Calculated properties

crystal & symmetry & case & functional & remark & result \\
\hline
gas-phase dissociation ZnEtBr⁻ → ZnBr + C2H5⁻ & - & - & ωB97M-V//ωB97X-D3(BJ) & not checked against measurements & energy of dissociation at 0 K 3.43 eV \\
zinc-blende GeSi & F4̄3m & Si-site Nb, ordered model, charge -1, 2 unpaired electrons, no free-carrier scattering, 1e20 defects/cm³ & HSE06 (partly with r²SCAN force constants) + T-matrix and Boltzmann transport & the same calculation in r2SCAN missed its lab check on dopants that give free carriers; leaves out scattering by the defect's spin or reorientation; from a small supercell, whose images affect the defect strongly; the real, disordered material conducts heat much less well & mean phonon-defect scattering rate at 0.5 THz (mass perturbation only) 0.0077 ns⁻¹; mean phonon-defect scattering rate at 1 THz (mass perturbation only) 0.14 ns⁻¹; mean phonon-defect scattering rate at 1.5 THz (mass perturbation only) 1.0 ns⁻¹; mean phonon-defect scattering rate at 2 THz (mass perturbation only) 6.2 ns⁻¹; mean phonon-defect scattering rate at 3 THz (mass perturbation only) 39 ns⁻¹; mean phonon-defect scattering rate at 4 THz (mass perturbation only) 18 ns⁻¹ \\
inward diffusion of C at the Rh(110) surface & - & 1.6 C atoms/nm², from its most stable site up to 2.15 Å deep to that 2.15 to 4.3 Å deep & rev-vdW-DF2 + harmonic transition-state theory & - & common logarithm of the first-order rate constant (s⁻¹) at 200 °C -8.2; common logarithm of the first-order rate constant (s⁻¹) at 300 °C -4.5; common logarithm of the first-order rate constant (s⁻¹) at 400 °C -1.9 \\
monoclinic HfO2 & P21/c & S on O's site, on the 4e site with 3 Hf + 1 O neighbours at a mean 2.19 Å & G₀W₀@r²SCAN + r²SCAN relaxation energies & an unsure finite-size correction; the host's gap may be too narrow; not converged with the cell's size; not checked against measurements & transition level ε(+6/+4) measured from the VBM 0.86 eV; transition level ε(+4/+2) measured from the VBM 1.47 eV \\
Ir(111), with a quarter layer of O in fcc hollows (2×2) & - & S atom (bonded to H and C, and to Ir of the surface) of intact adsorbed MeSH, coverage 0.98 per nm² & PBEsol ΔSCF on r²SCAN+rVV10 geometries & its lab check passed, but had no case like this & binding energy E_b of the sulfur 2p3/2 level with respect to the Fermi energy after calibration to one experimental line 163.61 eV \\
HfO₂ (polar orthorhombic Pca2₁) doped with La on 6.25% of the cation sublattice and charge-balanced by vacancies on 1.56% of O sites & - & stress-free, one quasi-random Hf30La2O63 cell, uniform polarization reversal with oxygen crossing the cation planes, through Pbcm & r²SCAN+rVV10 & not checked against measurements & ΔE_sw (switching barrier) 153.4 meV per formula unit; energy difference between the reversed and initial states at fixed dopant positions 6.0 meV per formula unit; half of the polarisation reversal 2P_s along the c-axis 66.2 μC/cm2 \\
bixbyite indium oxide & Ia3̄ & O-site P, net spin 1 μB at charge +4 and 0 μB at charge +3 & r2SCAN & it has rearranged away from the named sites; one charge is never the lowest (negative U); from an extrapolated curve; such barriers missed their lab check, and real ones can be far lower & electron capture barrier E_b (classical, CCD, initial charge state q = +4) 0.07 eV \\
Cu₂O(100) with bridging OH at an areal density of 5.6/nm², standing in for copper's native oxide & - & reaction C6H6N* + H* → aniline at a full inhibitor layer of aniline (bound by aniline + OH* → C6H6N* + H2O; 4.2 per nm²), 1.43 nm² cell & transition-state theory on HSE06-D3(BJ)//r²SCAN+rVV10 & r2SCAN+rVV10 missed its lab check on layers' densities and losses & E_a for desorption of the gaseous product (Arrhenius, 250 °C) 1.98 eV; base-10 logarithm of the product desorption rate constant in s⁻¹ at 250 °C -0.6 \\
La₄As₃ & I4̄3d & r2SCAN structure & r²SCAN with spin–orbit coupling & without dispersion, so weakly bound layers or chains may lie too far apart & average Fermi velocity 2.22 ×10⁵ m/s \\
O adsorbed on clean TiN(100), coverage 22.4 nm⁻² & - & removal of one surface atom as TiO2(g), 0.71 nm² cell & r²SCAN+rVV10 & not checked against measurements; a rebuilt layer, which a real surface needn't reach; an upper bound; the slab may be too thin & removal energy at the easiest site found, with any ligands taken from the surface 8.51 eV \\
freestanding (110)-oriented film of rocksalt ZnO (Fm-3m, 7 cation layers thick) & - & bare & r²SCAN+rVV10 & not checked against measurements & energy of the crystal that it was cut from relative to the bulk wurtzite (P63mc) phase 148.0 meV per cation \\
bare CoO(100) & - & reaction Co* + AlCl3(g) → [1 Al in Co's place, with 1 Cl adsorbed]* + CoCl2(g) at a top Co atom (originally bonded to 5 O), 1.42 nm² cell & HSE06-D3(BJ)//r²SCAN+rVV10 & not checked against measurements & conversion energy ΔE_conv -1.23 eV \\